We ran r2SCAN+rVV10 on TiSn3Ge8Te12 (Cm) and found that its E_f is -0.12 eV/atom. When the (110) surface of Mg2CdTeSe2 (Cmc21) is calculated with the study of adsorption in HSE06+D4 (starting from r2SCAN+rVV10's structures), the energy of adsorption of CO from the D4-corrected HSE06 hybrid functional is -0.52 eV.